We ran PBEsol on r2SCAN+rVV10 geometries on rutile-phase TiO2 containing 1 Zn and 2 Ta in place of Ti atoms per 8 formula units (lowest-energy config. found, stress = 0, s.g. Imm2, ideal-rutile axes a ≤ b) (remark: not checked against measurements) and found that its mean Born effective charge of Ta along a is 7.81 e, its mean Born effective charge of Ta along b is 7.81 e, its mean Born effective charge of Ta along c is 7.64 e, its mean Born effective charge of Ti along a is 5.96 e, its mean Born effective charge of Ti along b is 5.96 e and its mean Born effective charge of Ti along c is 7.25 e.
When the band of the symmetric N-H stretch of weakly hydrogen-bonded NH2 bonded to Al (6 modes per cell) at the reacting site before the step N-H* + MoO2Cl2 → N-MoO2Cl* + HCl on AlN(10-10) passivated with one NH2 group on every outermost Al and one H atom on every outermost N (slab model with a cell area of 0.9 nm²) is calculated with PBEsol (remark: not checked against measurements; rough, from few k-points), the infrared intensity (per cell, summed over both in-plane directions) is 1200 km/mol.
We ran rev-vdW-DF2 on r2SCAN+rVV10 geometries on the reaction Si-N + NH3 → Si-NH2 + H-N of one molecule with one Si-N bond in hydrogenated amorphous silicon nitride (SiN:H) with 20% H (modelled as Si44N62H26) (at one 1.71 Å bond picked as typical, with the attacked Si bonded to 4 N, and the leaving N to 3 Si at angles of 111° and 131° to the bond) (remark: the same calculation in r2SCAN+rVV10 missed its lab check on reaction energies; the glass is a bond-switching model; other bonds change too; the attacked bond doesn't fully break) and found that its reaction energy (from the free gas and the empty glass, negative if favourable) is 2.26 eV.
We ran rev-vdW-DF2 on SiFCH3 adsorbed on Si-terminated MnP-type RhSi(011) (axes b < a < c) and found that its net Bader charge on the adsorbate is 0.51 e, its work function change on adsorption (one adsorbate per 1.58 nm²) is -0.11 eV and its highest harmonic wavenumber of the adsorbate is 3016 cm-1.